First-principles data

Crystal, Space group, Method, Remark, ni(300 K) [cm⁻³], ni(600 K) [cm⁻³], ni(900 K) [cm⁻³]
zirconium pentatelluride, "Cmcm, No. 63", r2SCAN + SOC, "The undoped crystal's own electrons and holes change the coefficient by 10 μV/K or more up to 10¹⁹ per cm³ at 300 K, up to 10²⁰ at 600 K and up to 10²⁰ at 900 K, and the second set's often at heavier doping and lower temperature too. Those values, of which some even have their sign reversed, hang on the gap, and on giving electrons and holes the same relaxation time. r2SCAN usually makes a gap too narrow. HSE06 gives these bands a gap of 0.07 eV", 3.7e+18, 2.4e+19, 6.6e+19
Ca3SiO, "Pnma, No. 62", HSE06 + SOC, -, 3.1e+13, 4.9e+16, 8.1e+17